First-principles data

1. Cu(100) (clean surface), ordered monolayer of the phosphonic acid C12H27O3P (R-PO(OH)2 → RPO3* + H2, R = dodecyl), grafting density 4.51 molecules/nm², 2 per simulation cell: r²SCAN+rVV10 on rev-vdW-DF2 geometries (remark: this kind of calculation missed its lab check; such changes were mostly too negative) work-function modification Δϕ due to the coating 0.07 eV